DFT results

Within PW91, SnCu2 (space group I4/mmm) is found to have a DOS within ~0.2 eV of EF of 0.258 states/eV per atom and a mean Fermi velocity ⟨vF⟩ of 11.26 10⁵ m/s.

Within TPSS, Al3P2Sb (space group Imm2) is found to have a formation energy per atom of -0.4 eV/atom.